Computed values

At the LAK on r2SCAN geometries level, an In atom (bonded to 5 O; 3.30 Å from the defect) at an O vacancy (charge +2; the missing O was bonded to 2 In and 1 Ga; nearest metals In at 2.2 Å, Ga at 2.3 Å, In at 2.4 Å, In at 3.3 Å and Ga at 3.6 Å) in InGaZnO4 in a low-density amorphous state at 5.53 g/cm³ (remark: such values missed their lab check, which had only other elements; a learned potential made the glass) shows a C_Q (e²qQ/h) of ¹¹⁵In of 174 MHz.
At the r2SCAN+rVV10 level, HCl/porous h-BN (one molecule, free-standing monolayer, one six-atom ring removed, one H on each of the 6 pore-edge atoms) shows a zero-point energy correction at the permeation transition state relative to the free gas of 0.071 eV.
At the harmonic transition-state theory on optB88-vdW//rev-vdW-DF2 level, the reaction Ru(Me-amd)2* → Ru(CH3NC(CH2)NCH3)(Me-amd)* + H* on Ru(10-11) (Me-amd: N,N'-dimethylacetamidinate) (remark: the same calculation in rev-vdW-DF2 missed its lab check on barriers) shows a log10 kf(200 °C) in s⁻¹ of 10.5, a log10 kf(300 °C) in s⁻¹ of 10.9, a log10 kf(400 °C) in s⁻¹ of 11.2 and a log₁₀(k_−1/s⁻¹), reverse step, per site with θ = 1 for each reacting adsorbate, T = 300 °C of 6.6.
At the r2SCAN + T-matrix and Boltzmann transport level, substitutional Mo on the Sn site (MoSn) in rutile O2Sn (P42/mnm, #136) (defect charge +2, conc. 1E20 cm-3, temp. 300 K, relaxation-time approx., w/o free-carrier scattering) (remark: this method missed its lab check on dopants that give free carriers; the defect's scattering is probably a little low; the change in the bonds probably reaches beyond the atoms calculated) shows a frequency below which phonons contribute 50% of κL of 2.7 THz and a phonon mean free path at 50% cumulative thermal conductivity of 67 nm.
At the RPBE ΔSCF on r2SCAN+rVV10 geometries level, an N atom (bonded to 2 C and Sn; one of 2 alike) of intact adsorbed Sn(NMe2)4 on uncovered (111) face of iridium (θ = 0.98 nm⁻²) (remark: not checked against measurements; partly dissociated, with a bond stretched by over 18%; at best metastable, as a reacted form is lower) shows a N 1s binding energy shift with respect to N bound to 2 C and one Sn in gas-phase TDMASn after adding the work function of the adsorbate-free surface of -0.91 eV.
At the PBEsol on rescaled r2SCAN geometries level, a freestanding (100) thin film (t = 1.02 nm) of Al3Sc (Pm-3m, #221) (5-layer slab, Al-terminated on both sides) shows a g(EF), electronic density of states per atom at the Fermi level of 0.338 states/(eV atom).
According to PBEsol ΔSCF on r2SCAN+rVV10 geometries, a C atom (bonded to 3 H and Si) of gaseous trimethoxy(methyl)silane (SiMe(OMe)3) (isolated gas-phase molecule) has a C 1s CEBE (vs. vacuum, calibrated to one measured line) of 290.12 eV and a C 1s chemical shift referenced to the carbon atom bonded to 4 H in the free CH4 molecule of -0.72 eV.
According to r2SCAN, Os on Rh's site at the coherent twin boundary on (111) in Rh (Fm-3m) has a Bader charge of Os at the site nearest the fault plane of 0.17 e, a nearest-neighbour distance of Os at the site closest to the fault plane of 2.664 Å, a QTAIM charge of Os at a site remote from the fault of 0.18 e, a nearest-neighbor distance of Os far from the fault of 2.669 Å and a relaxation volume far from the fault of 0.2 Å3.
According to CCSD(T)//ωB97X-D3(BJ), the gas-phase reaction e + AlCl(AsH3) → AsH3⁺ + AlCl + 2e (remark: not checked against measurements) has a reaction threshold energy from thermochemistry at 0 K of 9.73 eV.
According to rev-vdW-DF2, the reaction CH2CCH* → CHCCH* + H* on Si-terminated CoSi2(111) has a C-H bond length in the transition state (breaking bond) of 1.61 Å, a magnitude of the imaginary frequency at the transition state in the rigid-slab approximation of 832 cm^-1, a net adsorbate charge at the transition state from Bader analysis of -2.14 e and a change in forward activation energy on including zero-point energy of -0.18 eV.
According to HSE06 on r2SCAN+rVV10 geometries, wurtzite ZnO ((0001) film at +2% biaxial strain) (remark: this method missed its lab check) has a calculated band gap of 2.6 eV.
According to rev-vdW-DF2, the band of the Si-O stretch of O bonded to Hf and Si (mixed with the Hf-O stretch of O bonded to Hf and Si; motion of the slab's own bonds; one mode per cell) at the reacting site before the step O-Hf(C5H5)(NMe2)2* → O-HfH(C5H5)(NMe2)* + MeN=CH2 (earlier: HfCp(NMe2)3 binds at O-H and loses NMe2 as HNMe2) on OH-terminated α-cristobalite SiO2(101) with 4.9 single Si-OH groups per nm² (A_cell = 1.6 nm²) (remark: not checked against measurements) has an out-of-plane IR intensity per cell of 310 km/mol.
At the HSE06 on r2SCAN geometries level, an In atom (bonded to 6 O at 2.12 to 2.45 Å) in amorphous oxide of In and Zn in the atomic ratio 1:1 (non-defective cell, melt-quench realization 1) (remark: such values missed their lab check, which had only other elements; a learned potential made the glass) shows a C_Q (e²qQ/h) of ¹¹⁵In of 131 MHz.
According to ωB97X-D3(BJ), gaseous MgMe2⁺ (doublet, cation of: dimethylmagnesium) has a ZPVE of 1.825 eV.
According to r2SCAN-D4//ωB97X-D3(BJ), the gas-phase ligand-exchange reaction MoOCl3 + SiH(CH3)3 → MoH(O)Cl2 + SiCl(CH3)3 (remark: not checked against measurements) has an enthalpy of activation at 298 K (doublet pathway, from separated reactants) of 19.6 kJ/mol.
According to r2SCAN, an O atom (bonded to 3 In; 3.08 Å from the defect) at an O vacancy holding one H (charge +1; as H on metal; the missing O was bonded to 1 In and 2 Ga; nearest metals Ga at 2.1 Å, Ga at 2.5 Å, In at 3.1 Å, Ga at 3.2 Å and Ga at 3.6 Å) in amorphous oxide of In and Ga in the atomic ratio 2:1 (remark: such values missed their lab check; a learned potential made the glass) has a C_Q (e²qQ/h) of ¹⁷O of -2.29 MHz and a quadrupole asymmetry parameter η of 0.82.